Calculated properties

Compound, Symmetry, Case, Functional, Remark, Minimum principal component of the elastic dipole tensor (positive = expansive) [eV], Intermediate principal elastic dipole component (sign convention: positive = expansive) [eV], Largest principal value of the elastic dipole tensor (positive for lattice expansion) [eV]
Nb, Im-3m, "Zn on Nb's site next to a vacancy of Nb, in the lowest form on its migration path", RPBE, the same calculation in PBEsol missed its lab check, -12.4, -12.4, -9.8